ordered Ge0.5Si0.5O2 (space group C2/m, no. 12), P = 6 GPa
functional: PBE
me*: 0.38 m₀